DFT results

With TASK, we obtain for a regular Si-Si bond with added 2 H near the interface of SiO2 on Si(001) (model 2) (1.9 Å into the Si from interface 1) (remark: one site in one model; one charge is only metastable; the defect moves or rebonds away from this site; the same calculation in HSE06 missed its lab check) a +2/0 CTL with respect to the VBM of Si of -1.16 eV and a +1/0 CTL with respect to the VBM of Si of -2.41 eV.